Simulation summary

With r2SCAN+U, we obtain for Rb10Li4Fe5O20 (space group Cmc21) a crystal density of 3.75 g/cm^3 and an E_hull (compound itself excluded from the hull) of 50 meV atom⁻¹. Calculations on FePS₃ (space group P1̄, #2) with r2SCAN+rVV10 yield a crystal density of 3.16 g/cm^3, an E_hull (compound itself excluded from the hull) of 9 meV atom⁻¹ and a cohesive energy of the solid of 3.96 eV atom⁻¹. In the lab, FePS3 (C2/m) shows a density of 3.1 g/cm³ (X-ray density, X-ray diffraction).